## LaBi2O4Te in P4/mmm
DFT (r2SCAN) results
unscreened plasma energy of free electrons: 2.94 eV
least unscreened plasma energy over polarisations: 0.20 eV
lowest plasmon: 9.06 eV
sunlight absorbed by an opaque piece: 71 %
daylight through a 10 nm film: 87 %
width of hyperbolic range: 0.75 eV

## AuBPd₄ in C2/c, #15
DFT (r2SCAN) results
unscreened plasma energy of free electrons: 4.94 eV
least unscreened plasma energy over polarisations: 4.32 eV
lowest plasmon: 21.64 eV
plasmonic quality −ε1/ε2 at 633 nm: 0.38
sunlight absorbed by an opaque piece: 36 %
daylight through a 10 nm film: 28 %

## Cu₃Pd₂Sr in P6/mmm, #191
DFT (r2SCAN) results
unscreened plasma energy of free electrons: 5.13 eV
plasmonic quality −ε1/ε2 at 633 nm: 0.43
sunlight absorbed by an opaque piece: 40 %
daylight through a 10 nm film: 36 %
width of hyperbolic range: 0.00 eV
mean interband ε2 from 800 to 2500 nm: 25

## Fe3Co4Zn in P4/mmm
DFT (r2SCAN) results
unscreened plasma energy of free electrons: 5.85 eV
least unscreened plasma energy over polarisations: 5.77 eV
lowest plasmon: 15.57 eV
plasmonic quality −ε1/ε2 at 633 nm: 0.09
sunlight absorbed by an opaque piece: 39 %
daylight through a 10 nm film: 20 %

## Cu₂Pt₉Ta in P4/mmm, #123
DFT (r2SCAN) results
unscreened plasma energy of free electrons: 4.33 eV
least unscreened plasma energy over polarisations: 3.79 eV
plasmonic quality −ε1/ε2 at 633 nm: 0.21
sunlight absorbed by an opaque piece: 33 %
daylight through a 10 nm film: 12 %
width of hyperbolic range: 0.00 eV

## Fe₃TaTi₂ in P4/mmm, #123
DFT (r2SCAN) results
unscreened plasma energy of free electrons: 3.60 eV
least unscreened plasma energy over polarisations: 1.88 eV
lowest plasmon: 16.32 eV
sunlight absorbed by an opaque piece: 43 %
daylight through a 10 nm film: 16 %
width of hyperbolic range: 0.00 eV

## HfTi2Se in Cmcm
DFT (r2SCAN) results
unscreened plasma energy of free electrons: 2.40 eV
least unscreened plasma energy over polarisations: 2.27 eV
lowest plasmon: 19.64 eV
sunlight absorbed by an opaque piece: 44 %
daylight through a 10 nm film: 24 %
width of hyperbolic range: 0.00 eV

## La₂Pd₂Sb in P4/mbm, #127
DFT (r2SCAN) results
unscreened plasma energy of free electrons: 3.15 eV
least unscreened plasma energy over polarisations: 2.67 eV
lowest plasmon: 11.59 eV
sunlight absorbed by an opaque piece: 49 %
daylight through a 10 nm film: 34 %
width of hyperbolic range: 0.00 eV